DFT results

PtSnSe₄, isolated sheet, in-plane strain: +2%, biaxial
functional: LDA
remark: without LO-TO splitting
ω_max(Γ): 235 cm^-1